CaPdBi (space group F-43m)
functional: r²SCAN
E<sub>form</sub>: -0.77 eV atom⁻¹

TlGaO<sub>2</sub>(010) surface (space group Ima2), 8.0 Å thin film
functional: HISS
calculated E<sub>g</sub> (direct): 3.105 eV

NbNiSn (space group P6<sub>3</sub>/mmc), neutral V<sub>Ni</sub>, cell size N<sub>atoms</sub> = 36
functional: HSE06
density of states within about 0.4 eV of the Fermi energy: 0.479 states/eV per atom

Sn<sub>7</sub>Si<sub>5</sub> (space group Pm), P<sub>Si</sub> (site 4 of 5), 1 of 10 replaced
functional: r2SCAN+rVV10
calculated E<sub>LUMO</sub> − E<sub>HOMO</sub>: 0.000 eV

Ga<sub>3</sub>Al<sub>3</sub>P<sub>4</sub>Sb<sub>2</sub> (space group Cm), Ge<sub>Al</sub> (site 1 of 3), 1 of 9 replaced
functional: r²SCAN
a-axis lattice constant: 13.32 Å
lattice parameter b: 4.040 Å
c-axis length: 11.38 Å
average distance from the impurity site to the 4 nearest atoms: 2.512 Å
relative change in volume per atom: 0.397 %

YZr3 (space group P63/mmc), (0001) surface, 10.4 Å film
functional: PBEsol
work function: 3.82 eV

AlB2-type NbB2 (space group P6/mmm)
functional: SCAN+rVV10
density of states within about 0.4 eV of the Fermi energy: 0.330 states/eV per atom

rocksaline MgMoN<sub>2</sub>, Pt<sub>Mo</sub>, 1 of 8 replaced
functional: mBJ
calculated largest spacing between adjacent energy levels near the Fermi level: 0.306 eV
calculated E<sub>LUMO</sub> − E<sub>HOMO</sub>: 0.000 eV

CaCuBi(110) surface (space group F-43m), 7.0 Å thin film
functional: HSE06
EA: 3.36 eV

La<sub>8</sub>As<sub>3</sub>Se<sub>5</sub> (space group R-3m), Br<sub>Se</sub> (site 1 of 3), 1 of 10 replaced
functional: PET-MAD-S 1.6 (machine-learned potential)
energy of substitution: 1.26 eV

Pd2AuBi4 (space group R-3m)
functional: HISS
density of states within about 0.4 eV of the Fermi energy: 0.313 states/eV per atom

ZrPd<sub>12</sub>Bi<sub>3</sub> (space group P4/mmm)
functional: r2SCAN+SOC
remark: doubtful: the average over energy may be far from the value at the Fermi level itself, and can even change the other way
density of states within about 0.4 eV of the Fermi energy: 0.494 states/eV per atom

V<sub>5</sub>Ru<sub>2</sub> (space group C2/m)
functional: r²SCAN
atomic volume: 13.2 Å³ per atom

Sc<sub>6</sub>RhTe<sub>2</sub> (space group P31m)
functional: r²SCAN
a-axis lattice constant: 7.768 Å
c-axis length: 3.796 Å

Y3PdCu2 (space group P4/mmm), (110) surface, 9.7 Å film
functional: SCAN+rVV10
work function: 3.33 eV

Cs2HgBr (space group Cmcm)
functional: r2SCAN+SOC
density of states within about 0.2 eV of the Fermi energy: 0.491 states/eV per atom

K<sub>2</sub>PuCl<sub>6</sub> (space group C2/m), S<sub>Cl</sub> (2-fold site), 1 of 24 replaced
functional: HSE06
remark: doubtful
calculated largest spacing between adjacent energy levels near the Fermi level: 2.219 eV

CuIrS<sub>2</sub>(100) surface (space group C2/m), 17.5 Å thin film
functional: HSE06
ionisation energy: 4.44 eV

FrCrSe<sub>2</sub>(11-20) surface (space group R-3m), 7.7 Å thin film
functional: HSE06
largest local magnetic moment (spin contribution): 3.325 μ_B

Sr<sub>2</sub>LaCu<sub>9</sub> (space group C2/m)
functional: r2SCAN+SOC
density of states within about 0.4 eV of the Fermi energy: 0.504 states/eV per atom

CaLaPt<sub>4</sub>In<sub>2</sub>(11-20) surface (space group P-6m2), 9.2 Å thin film
functional: r²SCAN
work function: 3.67 eV

Ti<sub>4</sub>CoIr<sub>3</sub>As<sub>4</sub> (space group P-43m)
functional: r2SCAN+rVV10
remark: doubtful: it includes the strain energy of another functional's geometry
mixing energy relative to TiIrAs and TiCoAs in the F-43m structure: 17.43 meV atom⁻¹

SrSc2SnO6 (space group R3)
functional: mBJ
calculated band-gap energy: 5.52 eV

HfAgZn(11-20) surface (space group P-6m2), 11.3 Å thin film
functional: HSEsol+SOC
density of states within about 0.2 eV of the Fermi energy: 0.649 states/eV per atom

MgLaNiAl, (110) film, about 8 Å thick (on the ordered crystal's own axes), with In for the outermost Al
functional: HSE06
density of states within about 0.2 eV of the Fermi energy: 0.565 states/eV per atom

WTiO4 (space group P21), neutral Ti-on-W antisite, 24-atom cell, from the pure elements
functional: r2SCAN+rVV10
formation energy: -4.18 eV

MnFe<sub>3</sub>Ni(11-20) surface (space group R3m), 8.5 Å thin film
functional: PBEsol
remark: doubtful
net magnetization: 1.19 μ_B/atom

lutetium tungstate (space group C2/c)
functional: r²SCAN
absorption edge at α = 10 μm⁻¹: 4.383 eV
reflectance at 589 nm: 14.53 %
real part of the complex refractive index at 589 nm: 2.232
k at 589 nm: 0.000
real part of the complex refractive index at 193 nm: 2.069
k at 193 nm: 1.017

CsLiCd<sub>3</sub>O<sub>4</sub> (space group Cm), neutral V<sub>O</sub> (site 3 of 4), vs. pure elements, 27 atoms/cell
functional: SCAN
remark: doubtful: it includes the strain energy of another functional's geometry
formation energy: 3.27 eV

Ta2NbVO10 (space group Amm2), neutral O vacancy (site 4 of 6), 28-atom cell, from the pure elements
functional: r²SCAN
formation energy: 4.82 eV

Ti<sub>4</sub>PtZn (space group P4/mmm)
functional: r²SCAN
E<sub>form</sub>: -0.48 eV atom⁻¹

Mg<sub>3</sub>WO<sub>6</sub> (space group R-3), Mo<sub>W</sub> (site 1 of 2), 1 of 4 replaced
functional: r²SCAN
a-axis lattice constant: 8.620 Å
c-axis length: 10.13 Å
average distance from the impurity site to the 6 nearest atoms: 1.910 Å
relative change in volume per atom: -0.191 %